Within DFT-r2SCAN, CaCr2Al20 (Fd-3m) is found to have a mean phonon frequency (Ca) of 192 cm-1, a mean phonon frequency (Cr) of 232 cm-1 and a mean phonon frequency (Al) of 240 cm-1.
CoCu2O3 (Pmmn, orthorhombic) was studied in r²SCAN+U, where its mean phonon frequency (Cu) equals 211 cm-1, its mean phonon frequency (Co) equals 192 cm-1 and its mean phonon frequency (O) equals 407 cm-1.